1. Po (#154): PBEsol+SOC (remark: doubtful: it relaxed to a cell whose proportions differ from the given one's by over 8%) electronic DOS in a window of about ±0.2 eV centered on the Fermi energy 0.612 states/eV per atom, ⟨vF⟩ 7.634 10⁵ m/s
2. AuCu3 (I4/mmm): optB86b-vdW electronic DOS in a window of about ±0.2 eV centered on the Fermi energy 0.289 states/eV per atom, ⟨vF⟩ 10.37 10⁵ m/s
3. Heusler Fe2MnSi: BEEF-vdW (remark: doubtful: the average over energy may be far from the value at the Fermi level itself, and can even change the other way) electronic DOS in a window of about ±0.2 eV centered on the Fermi energy 1.032 states/eV per atom
4. W2TaS6 (#8): MS2 (remark: doubtful: the average over energy may be far from the value at the Fermi level itself, and can even change the other way) electronic DOS in a window of about ±0.2 eV centered on the Fermi energy 0.301 states/eV per atom
5. Pd2RhFe (#123): WC electronic DOS in a window of about ±0.2 eV centered on the Fermi energy 0.902 states/eV per atom, ⟨vF⟩ 3.401 10⁵ m/s, spin polarisation of the electronic states near the Fermi level -4.06 %, highest spin magnetic moment among all atomic sites 3.209 μ_B
6. GaCo2Sc (#63), constrained to the ScPt2Ga lattice: DFT (r2SCAN) electronic DOS in a window of about ±0.2 eV centered on the Fermi energy 0.552 states/eV per atom, spin polarisation of the electronic states near the Fermi level 0.39 %, highest spin magnetic moment among all atomic sites 1.542 μ_B
7. Sn2Mn2Lu (#139), (100) biaxial strain, ε = -3%: hybrid DFT (HSE06) (remark: not the ground state) electronic DOS in a window of about ±0.2 eV centered on the Fermi energy 0.515 states/eV per atom, highest spin magnetic moment among all atomic sites 4.328 μ_B, energy relative to the unstrained structure 13.05 meV/atom, mean biaxial stress (tension positive) -3.191 GPa
8. PdIrTi6 (#200): DFT (r2SCAN) electronic DOS in a window of about ±0.2 eV centered on the Fermi energy 1.341 states/eV per atom
9. Cd2ZnRh4Fe (#123): rVV10 (remark: not the ground state) electronic DOS in a window of about ±0.2 eV centered on the Fermi energy 0.748 states/eV per atom, spin polarisation of the electronic states near the Fermi level 2.05 %, VRH shear modulus G 45.71 GPa, Young's modulus (Voigt–Reuss–Hill average) 124.8 GPa, C11 234.0 GPa, C12 90.18 GPa
10. Ag3SiTe4 (#121): TM electronic DOS in a window of about ±0.2 eV centered on the Fermi energy 0.607 states/eV per atom
11. In4NAs3 (#25), biaxially strained by +1.5% in the (001) plane, cell otherwise fixed: vdW-DF3-opt2 electronic DOS in a window of about ±0.2 eV centered on the Fermi energy 0.048 states/eV per atom
12. V3HfCN3 (P4/mmm), on the lattice of Ti3HfCN3: v2-sregTM electronic DOS in a window of about ±0.2 eV centered on the Fermi energy 0.853 states/eV per atom, spin polarisation of the electronic states near the Fermi level 52.71 %, highest spin magnetic moment among all atomic sites 1.432 μ_B
13. PbO2 (I41/amd), +3% biaxial strain in the (100) plane, other dimensions held: WC electronic DOS in a window of about ±0.2 eV centered on the Fermi energy 0.759 states/eV per atom, energy relative to the unstrained structure 20.03 meV/atom, mean biaxial stress (tension positive) 5.610 GPa
14. Co4Al2WMo (#38), constrained to the MoWIr2Co4 lattice: DFT (PBEsol) electronic DOS in a window of about ±0.2 eV centered on the Fermi energy 0.784 states/eV per atom, spin polarisation of the electronic states near the Fermi level 0.20 %, highest spin magnetic moment among all atomic sites 0.353 μ_B
15. AgCO3 (#167), biaxially strained by +3% in the (0001) plane, cell otherwise fixed: SCAN electronic DOS in a window of about ±0.2 eV centered on the Fermi energy 0.494 states/eV per atom
16. Ce2Co2TiGeH2 (P4mm): PBEsol+SOC electronic DOS in a window of about ±0.2 eV centered on the Fermi energy 1.490 states/eV per atom, highest spin magnetic moment among all atomic sites 0.219 μ_B, max. abs. orbital moment on a single atom 0.036 μ_B
17. Al3Cu2Ni2 (#107), (001) biaxial strain, ε = +2.4%: r²SCAN+rVV10 electronic DOS in a window of about ±0.2 eV centered on the Fermi energy 0.323 states/eV per atom, energy relative to the unstrained structure 5.674 meV/atom, mean biaxial stress (tension positive) 3.603 GPa
18. Si2CGe (#26): AM05 electronic DOS in a window of about ±0.2 eV centered on the Fermi energy 0.090 states/eV per atom
19. BiZnPd5 (#123), (001) biaxial strain, ε = +3%: AM05 (remark: doubtful) electronic DOS in a window of about ±0.2 eV centered on the Fermi energy 0.618 states/eV per atom
20. HfMnIr2 (Fm-3m): r²SCAN+rVV10 electronic DOS in a window of about ±0.2 eV centered on the Fermi energy 0.228 states/eV per atom, ⟨vF⟩ 4.579 10⁵ m/s, spin polarisation of the electronic states near the Fermi level 73.14 %, highest spin magnetic moment among all atomic sites 4.140 μ_B
21. RuNi8 (I4/mmm): DFT (r2SCAN) electronic DOS in a window of about ±0.2 eV centered on the Fermi energy 0.893 states/eV per atom, spin polarisation of the electronic states near the Fermi level -53.99 %, highest spin magnetic moment among all atomic sites 1.578 μ_B
22. Hf4N3 (#166): LAK electronic DOS in a window of about ±0.2 eV centered on the Fermi energy 0.279 states/eV per atom
23. Ga2CdPtBa (#119), [110] axis strained uniaxially by -1.5%: r²SCAN-L electronic DOS in a window of about ±0.2 eV centered on the Fermi energy 0.642 states/eV per atom
24. Ag5ZrSc4 (#123): HSE12s electronic DOS in a window of about ±0.2 eV centered on the Fermi energy 0.721 states/eV per atom
25. WGaI6 (F-43m): PBEsol+SOC electronic DOS in a window of about ±0.2 eV centered on the Fermi energy 0.776 states/eV per atom
26. CuAuPt4Co2 (#99), (110) biaxial strain, ε = +1.5%: DFT (r2SCAN) electronic DOS in a window of about ±0.2 eV centered on the Fermi energy 0.722 states/eV per atom, spin polarisation of the electronic states near the Fermi level -50.04 %, highest spin magnetic moment among all atomic sites 2.253 μ_B, energy relative to the unstrained structure 3.304 meV/atom, mean biaxial stress (tension positive) 2.167 GPa
27. Ni2Cu4Al (R3m), -2.4% biaxial strain in the (0001) plane: HSE03 electronic DOS in a window of about ±0.2 eV centered on the Fermi energy 0.305 states/eV per atom, highest spin magnetic moment among all atomic sites 1.063 μ_B
28. Ga2Ru4MnMg (#123): r²SCAN+rVV10 (remark: doubtful) electronic DOS in a window of about ±0.2 eV centered on the Fermi energy 0.697 states/eV per atom, spin polarisation of the electronic states near the Fermi level 33.34 %, highest spin magnetic moment among all atomic sites 3.113 μ_B
29. Ni2CoPdB4 (#6): DFT (PBEsol) electronic DOS in a window of about ±0.2 eV centered on the Fermi energy 0.521 states/eV per atom
30. Mn3Ge (#223): hybrid DFT (HSE06) electronic DOS in a window of about ±0.2 eV centered on the Fermi energy 0.456 states/eV per atom, spin polarisation of the electronic states near the Fermi level 22.87 %, highest spin magnetic moment among all atomic sites 4.135 μ_B [experiment: Mn3Ge (hexagonal, P63/mmc): ordered moment 2 μB (for Mn, neutron diffraction)]
31. InNiCuMg (#216): DFT (r2SCAN) electronic DOS in a window of about ±0.2 eV centered on the Fermi energy 0.361 states/eV per atom, ⟨vF⟩ 9.027 10⁵ m/s, VRH shear modulus G 45.78 GPa, Young's modulus (Voigt–Reuss–Hill average) 120.3 GPa, C11 134.1 GPa, C12 94.74 GPa
32. Ag3Au2 (#71), +5.4% shear, axes [010] and [100]: SCAN+rVV10 electronic DOS in a window of about ±0.2 eV centered on the Fermi energy 0.238 states/eV per atom